Computed values

| compound | symmetry | system | functional | remark | ¹³⁹La isotropic hyperfine coupling constant [MHz] | b(¹³⁹La) (A∥ = a_iso + 2b) [MHz] |
|---|---|---|---|---|---|---|
| A-La2O3 | - | manganese substitutional on lanthanum (Mn_La), charge +1, spin 3/2, about Cs symmetry, nucleus: La with 7 O at 2.32 to 2.71 Å, 3.36 Å from the atom with the most spin, mean of 3 alike | DD-PBE0 on HSE06 geometries | hardly checked against measurements for such a metal; this charge is never the stable one; the isotropic part lacks core polarization | 14.8 | 1.37 |
| polar orthorhombic HfO2 | Pca21, #29 | lanthanum substitutional on hafnium (La_Hf), charge +2, spin 3/2, about C1 symmetry, nucleus: La with 8 O at 2.28 to 2.95 Å, part of the defect, 4.67 Å from the atom with the most spin | PBEsol on HSE06 geometries | a lower, rearranged state exists; the ground state is unsure; the defect's images may have set the spin's place; the electron may be partly the host's own; the isotropic part lacks core polarization | 26.4 | 14.8 |